m-HfO2(-111) fluorinated to 18.3 F atoms/nm², recoil ejection of HfF5 from the surface, HfF5 incl. shared ligands, outward surface-normal kick, 3 Hf-O, 7 F-Hf surface bonds, Hf 1.78 Å below the top atom, 1.31 nm² cell, 0 K by DFT-r2SCAN (remark: not checked against measurements) -> energy to remove a neutral HfF5 fragment to infinity without any relaxation 19.29 eV
initially bare Si(100), with buckled dimers (p(2×2)), then modified (added HBr: 6.8 per nm²), recoil ejection of H from the surface, kick along the outward normal to the H atom, which has 1 H-Si bond to the surface and lies 1.61 Å below the highest atom, 1.18 nm² cell at 0 K by DFT-r2SCAN (remark: this method missed its lab check on differences between elements' cohesive energies) -> energy required to fully detach neutral H without re-optimisation of any atomic positions 3.63 eV
initially bare Al(111), then modified (added O: 21.8 per nm²), recoil ejection of AlO from the surface, kick along the outward normal to the group AlO as a whole with ligands that it shared with its neighbours, which has 4 Al-Al, 3 Al-O and 2 O-Al bonds to the surface and whose Al lies 0.66 Å below the highest atom, 0.83 nm² cell at 0 K by RPBE on r²SCAN geometries (remark: the same calculation in r2SCAN missed its lab check on differences between elements' cohesive energies) -> energy to remove a neutral AlO fragment to infinity without any relaxation 11.07 eV
(100) face of Si0.5Ge0.5, 2×1 reconstructed and covered with one hydrogen per dimer atom, after gaining 4.9 HF units per square nanometer, recoil ejection of GeH2SiF3 from the surface, recoil group: whole GeH2SiF3, direction: outward normal, surface attachment: 1 Ge-Si bond, depth of group's Ge below highest atom: 1.66 Å, cell: 1.22 nm², temperature: 0 K by HSE06 on r²SCAN geometries (remark: not checked against measurements) -> energy to remove a neutral GeH2SiF3 fragment to infinity without any relaxation 2.74 eV